Simulation summary

| crystal | case | functional | remark | result |
|---|---|---|---|---|
| anatase TiO2 with 1 Al for Ti and 1 interstitial Li in 16 formula units | lowest arrangement found, stress-free, space group C2, the ideal anatase cell's axes a ≤ b | LDA | the same calculation in r2SCAN+rVV10 missed its lab check | ratio of the soft-mode dielectric strength to the ionic permittivity along a 0.18; soft-mode fraction of the ionic dielectric tensor component ε_ion,bb 0.18 |
| rutile TiO2 with 4 Ti replaced by Zn and 8 by Sb in a supercell of 12 formula units | most favorable arrangement found, cell and ions relaxed, space group P42/mnm, axes referred to ideal rutile, a ≤ b | GGA-PBEsol | the same calculation in r2SCAN+rVV10 missed its lab check; the gap is narrow, which makes responses unsure; undoped rutile TiO2 comes out much too soft | ratio of the soft-mode dielectric strength to the ionic permittivity along a 0.24; soft-mode fraction of the ionic dielectric tensor component ε_ion,bb 0.24; ratio of the soft-mode dielectric strength to the ionic permittivity along c 0.86 |
| perovskite phase of BaTiO3 | (111) film clamped to the lattice of SrRuO3, space group R3m, pseudocubic axes a ≤ b ≤ c | GGA-PBEsol | the same calculation in r2SCAN+rVV10 missed its lab check; the cell is polar, so this may be a frozen ferroelectric's response; r2SCAN+rVV10 missed a lab check of how strain shifts anatase's soft mode | ratio of the soft-mode dielectric strength to the ionic permittivity along a 0.70; soft-mode fraction of the ionic dielectric tensor component ε_ion,bb 0.70 |
| perovskite phase of SrSnO3 | (001) film, biaxial ε∥ = 0%, SG Pnma, pc axes a ≤ b | LDA | the same calculation in r2SCAN+rVV10 missed its lab check; r2SCAN+rVV10 missed a lab check of how strain shifts anatase's soft mode | ratio of the soft-mode dielectric strength to the ionic permittivity along a 0.20; ratio of the soft-mode dielectric strength to the ionic permittivity along c 0.19 |
| perovskite SrHfO3:Nb,N (1 Nb_Hf + 1 N_O per 8 f.u.) | lowest-energy config. found, stress = 0, SG P1, pseudocubic a ≤ b ≤ c | LDA | the same calculation in r2SCAN+rVV10 missed its lab check; the cell is polar, so this may be a frozen ferroelectric's response | ratio of the soft-mode dielectric strength to the ionic permittivity along a 0.28; soft-mode fraction of the ionic dielectric tensor component ε_ion,bb 0.13 |